Simulation summary

compound; system; theory; remark; calculated harmonic O-H stretch frequency [cm^-1]; O–H bond length [Å]; q_Bader(H) [e]
interstitial H in amorphous In-Si oxide (In:Si = 14:1); charge +1, as a hydroxyl whose O is bonded to In at 2.17 Å, In at 2.20 Å, In at 2.49 Å, with the next O 1.7 Å from H; r²SCAN; "a learned potential made the glass; this method's wavenumbers just missed their lab check"; 3134; 0.996; 0.62